According to r2SCAN meta-GGA, rhombohedral Mg4GeS5 in R-3m, #166 has a mass density of 3.02 g/cm3, an E_hull (compound itself excluded from the hull) of 70 meV/atom and a cohesive energy Ec of 3.89 eV atom⁻¹.

At the Boltzmann equation in r²SCAN level, zincblende gallium arsenide in F-43m, #216 shows a wave-like tunneling fraction of the lattice thermal conductivity at room temperature from the Boltzmann transport equation with r2SCAN of 0.28 %, a κph anisotropy ratio (max/min, 300 K, r2SCAN-BTE) of 1.00, a minimum over directions of the lattice thermal conductivity κl at room temperature from r2SCAN Boltzmann transport of 44.31 W/(m·K), a mean relative phonon linewidth at room temperature (BTE, r2SCAN) of 0.47 % and an average lattice thermal conductivity at room temperature from the Boltzmann transport equation with r2SCAN of 44.31 W/(m·K). In the lab, it shows a thermal conductivity of 0.46 W/(cm K) (300 K).